Crystal	Symmetry	System	Functional	Net moment [μB per atom]
CaScMn2Ge2	P-3m1	spins up-up-down	AM05	0.38
Cr2OSBr2	Pmmn	-	hybrid DFT (HSE06)	1.00
WCr2PtP	P4/mmm	-	HSE03	0.00
Fe2Si (diiron silicide)	P-3m1	-	DFT-LDA	0.64
CsRb2MnO4	I-42m	at 0.5 GPa	hybrid DFT (HSE06)	0.25
RuIrCo	P3m1	-	TM	0.58
MnSn6	Cmcm	-	mBEEF	0.51
YMn2O6	P-31m	-	DFT (PBEsol)	0.56